Computed values

formula	space group	system	method	remark	result
amorphous SiO2 film surface with an areal OH density of 4.1/nm²	-	bis(2,4-dimethylpentadienyl)ruthenium adsorbed on a full inhibitor layer of bis(dimethylamino)dimethylsilane (bound by SiMe2(NMe2)2 + H* → SiC4H12N* + C2H7N; 2.1 per nm²), less one molecule per cell,, 1.45 nm² surface unit cell	r2SCAN+rVV10	one patch of a glass that a learned potential made; the reference layer relaxed to a lower form; the slab has a lower form	closest C···H contact, C of the molecule to H of an inhibitor 2.52 Å; z(Ru, precursor) − z(top heavy atom, undisturbed layer) 0.2 Å; q_Bader of the adsorbed molecule 0.02 e
exit-channel complex of the gas-phase WBr5 + SiH4 → W(SiH3)Br4 + HBr silylation	-	S = 1/2	ωB97X-D3(BJ)	-	entropy relative to the separated reactants at 298 K and 1 bar -129.2 J/(mol K); length of the additional W-H bond between the two reactants 1.93 Å; bond order (Mayer) of the additional W···H bonding interaction between the reactants 0.38; length of the additional Br-Si bond between the two reactants 2.84 Å; bond order (Mayer) of the additional Br···Si bonding interaction between the reactants 0.27; Hirshfeld charge of the first reactant fragment -0.13 e
rutile titanium(IV) oxide	P42/mnm	Au_i	HSE06	a lower state may be missing; spin-orbit coupling matters here, and is left out; less sure for a partly filled d or f shell; an unsure finite-size correction; the host's gap is unsure; this method missed its lab check	charge-state transition level (+3/+5) referenced to the VBM 1.34 eV; charge-state transition level (+3/+5) under the CBM 2.07 eV
amorphous In-Ga-Zn oxide (In:Ga:Zn = 5:1:6)	-	O atom (bonded to 2 In and 1 Zn; 3.00 Å from the defect) at interstitial H (charge +1; as a hydroxyl; nearest metals Zn at 2.6 Å, In at 2.7 Å, In at 2.7 Å, In at 2.9 Å and Zn at 2.9 Å)	r2SCAN	not checked against measurements; a learned potential made the glass; without the cell's charged background, about 0.2 eV higher per unit of positive charge; with the core hole its sign may differ	O 1s binding energy shift in the initial-state approximation, relative to the O mean in the pristine film -0.02 eV; initial-state O 1s core-level shift (CLS) from the same atom's binding energy in the pristine structure 0.18 eV